DFT results

formula, system, method, remark, number of free holes per dopant
2H-MoS2 (P63/mmc) with 12.5% of the Mo atoms replaced by V (2.3×10²¹ cm⁻³), "bulk layered structure, periodically repeated neutral impurities, r2SCAN+rVV10 lattice of the pure host, spin-orbit coupling not included", r²SCAN on r²SCAN+rVV10 geometries, not checked against measurements, 1